First-principles data

Compound	Space group	Theory	Minimum optical phonon frequency ω_min at the Γ point (imaginary modes negative) [cm-1]
AgLi2AsS4	I-42m, No. 121	MACE-MPA-0+D3(BJ) (machine-learned potential)	48.41
Ga3CoTi2	P63/mmc, No. 194	DFT-PBEsol	77.71
AlAuS2	P42/m, No. 84	DFT-PBEsol	49.35
Cr2WTiN2	P4mm, No. 99	PET-OMat-S (machine-learned potential)	129.9
W2Nb5	I4/mmm, No. 139	DFT-PBEsol	56.98
NbW8	I4/mmm	DFT-PBEsol	124.5
ZnCuPt2Sc4	R-3m, No. 166	MACE-MPA-0 (machine-learned potential)	45.55
Au6NiPd	I4/mmm, No. 139	EAM (force field)	60.89
In3ZnSr4	P4/mmm, No. 123	MACE-MPA-0 (machine-learned potential)	42.48
ordered La2AsTe0.5S0.5	Imma, No. 74	PET-OMAD-S (machine-learned potential)	52.16
SrAu2P	I-4m2	SevenNet-0 (machine-learned potential)	40.31
PdRhLaSbAs	P4/nmm, No. 129	DFT-PBEsol	44.15
PtRb4As2	R-3m, No. 166	DFT-PBEsol	39.27
Al2AgAu2La	P-3m1, No. 164	DFT-PBEsol	67.51
CaIrGa4	Pmma	PET-MAD-S 1.6 (machine-learned potential)	23.24
IrRu2Hf3	P4/mmm, No. 123	DFT-PBEsol	71.17
Sn2Ir2Mg	P-3m1, No. 164	DFT-PBEsol	75.90
InZrSc2	I4/mmm, No. 139	DFT-PBEsol	131.2
RuTaTi4	C2/m, No. 12	MACE-MPA-0 (machine-learned potential)	96.03
Sn2Pb2MgSe5	Imm2, No. 44	DFT-PBEsol	-34.04
Fe6PtNi2	C2/m	DFT-PBEsol	119.7
MgFr2F4	I4/mmm, No. 139	PET-MAD-S 1.6 (machine-learned potential)	47.68
Rh2Cr	I41/amd, No. 141	DFT-PBEsol	96.45
In2Pt5	Cccm, No. 66	DFT-PBEsol	32.65